HSE06 on r2SCAN geometries gives a Zn atom (bonded to 4 O; 3.91 Å from the defect) at an O vacancy holding one H (charge +1; as H on metal; the missing O was bonded to 1 In and 3 Ga; nearest metals Ga at 2.0 Å, Ga at 2.3 Å, Ga at 2.4 Å, In at 2.5 Å and Ga at 3.7 Å) in amorphous InGaZnO4 (a-InGaZnO4) (remark: such values missed their lab check; a learned potential made the glass) a QCC C_Q for Zn-67 of 46.5 MHz.